Calculated properties

We ran vdW-DF3-opt1 on MoAl (Fd-3m) and found that its electronic density of states near the Fermi level (within about 0.2 eV) is 0.290 states/eV per atom.

When tetragonal potassium azide (-3% uniaxial strain along [100], other dimensions held) is calculated with r2SCAN, the wavenumber of the lowest-lying optical phonon at the Brillouin zone centre (negative if imaginary) is 104.5 cm^-1, the mean electronic dielectric constant ε∞ is 2.522 and the long-wavelength refractive index n∞ averaged over polarisation directions is 1.588. When unstrained KN3 (I4/mcm) is measured, the electronic permittivity is 2.3.

When ScO2 (C2/m) (-1.5% uniaxial strain along [100]) is calculated with PBEsol, the wavenumber of the lowest-lying optical phonon at the Brillouin zone centre (negative if imaginary) is 191.5 cm^-1.

When Ti2ZnPb (P4/mmm) is calculated with r2SCAN, the wavenumber of the lowest-lying optical phonon at the Brillouin zone centre (negative if imaginary) is 124.6 cm^-1.

We ran HSE06 on Ni4PtAl5 (P4/mmm) (remark: without LO-TO splitting) and found that its highest-frequency Γ mode without LO–TO splitting is 368 cm^-1.

When magnesium boron nitride (P4/mmm) (-1% uniaxial strain along [001]) is calculated with WC, the computed min. direct gap is 0.391 eV.

When OsNi5 (Cmmm) is calculated with MACE-MPA-0 (machine-learned potential), the formation energy is 0.1 eV atom⁻¹.

We ran HISS on cinnabar-type cadmium telluride and found that its wavenumber of the lowest-lying optical phonon at the Brillouin zone centre (negative if imaginary) is 26.63 cm^-1.